Computed values

Compound & Space group & Functional & Result \\
\hline
Al₉EuNi & P6₃/mmc, No. 194 & DFT-r2SCAN & 5d-projected local density of states at the Fermi level per eV per europium atom 0.40; 4f-projected local density of states at the Fermi level per eV per europium atom 0.30; 3d-projected local density of states at the Fermi level per eV per nickel atom 0.24; 3p-projected local density of states at the Fermi level per eV per aluminum atom 0.19 \\
Au₂Ni₇ & P-31m, No. 162 & DFT-r2SCAN & 3d-projected local density of states at the Fermi level per eV per nickel atom 1.39; 5d-projected local density of states at the Fermi level per eV per gold atom 0.21 \\